We ran PET-OMAD-S (machine-learned potential) on K7NaO4 [P-43m] (remark: doubtful: the cell and its end members may not have kept one structure) and found that its ΔE_mix vs. Fm-3m Na2O and Fm-3m K2O is 22.28 meV atom⁻¹.